formula  symmetry  system  functional  remark  result
CaAuIn2  No. 63  dilute solid solution of manganese  r2SCAN  it replaces In; with a chemical potential of -0.26 eV for the replaced atom  ΔH_sol (elemental solute reference) 0.36 eV
(101) SrMgO2 surface  No. 62  Mg termination above O, from the bulk band edges  r2SCAN  -  VBM depth below vacuum 4.3 eV
Y11Nb3O24  P1  (-112) surface, ending in O over 3 O, from the bulk band edges  HSE06  -  VBM depth below vacuum 7.2 eV
IGZO  No. 10  (Al(Zn) + Sn(In)) complex, alloy in an ordered configuration  HSE06  -  net spin moment at charge +2 0 μB
PZT 20/80  No. 35  Tl(Pb), 2a (0, 0, 0)  HSE06  -  ε(+/−) − Ev 0.66 eV; Ec − ε(+/−) 2.54 eV
(20-1) InSb2S4Cl surface  No. 12  S termination above S, 2 Sb (out of Sb2Cl) and 2 S, from the bulk band edges  r²SCAN+rVV10  -  VBM depth below vacuum 6.2 eV
Bi3TeSe6  No. 11  -  r²SCAN+rVV10  -  centre-to-centre layer separation in the crystal 11.45 Å; shortest interlayer contact distance d_min 3.39 Å
rock-salt YS  Fm-3m  (111) surface, ending in S over Y  r2SCAN  -  electron work function 5.2 eV